Simulation summary

formula  symmetry  method  volume [Å³/atom]
In2SeS  P2/m  PET-OMAD-S (machine-learned potential)  24.3